crystal, functional, energy barrier for the surface reaction from the adsorbed initial state [eV]
CH3C(C)C(ads) → CH3CC(ads) + C(ads) on Ir(111), RPBE//rev-vdW-DF2, 1.12